First-principles data

Crystal  Case  Method  Remark  Result
N substituting for O near the a-Al₂O₃/a-In₃GaZn₂O₈ interface  0.1 Å from interface 1 on the amorphous In₃GaZn₂O₈ side  DFT-r2SCAN  one site in one model; one charge is only metastable; the glass itself may hold the carrier; includes a wider rearrangement of the stack; an unsure charge correction; its depth differs with its charge; the same calculation in HSE06 missed its lab check  (+3/+2) charge transition level above the VBM of amorphous In₃GaZn₂O₈ 1.47 eV
substitutional carbon (C_O) with additional hydrogen near the a-HfO₂/a-In₃GaZn₂O₈ heterointerface  2.5 Å from interface 1 on the amorphous In₃GaZn₂O₈ side  TASK  one site in one model; one charge is only metastable; the glass itself may hold the carrier; the passivant doesn't stay bonded at the defect; includes a wider rearrangement of the stack; its depth differs with its charge; the same calculation in HSE06 missed its lab check  (+5/+4) charge transition level above the VBM of amorphous In₃GaZn₂O₈ 2.23 eV; (+3/+2) charge transition level above the VBM of amorphous In₃GaZn₂O₈ 2.43 eV